r2SCAN+rVV10 run on K2NiF2Br2 [C2/m] finished: formation energy = -2.2 eV/atom
GGA-PBEsol run on Hf2C [Fd-3m] finished: bulk modulus = 156 GPa
GGA-PBEsol run on Ti3NbC2 [R-3m] finished: bulk modulus = 164 GPa
PET-OMAD-S (machine-learned potential) run on Au2HgSnSSe3 [Cm] (remark: without LO-TO splitting) finished: highest zone-center phonon frequency = 306 cm-1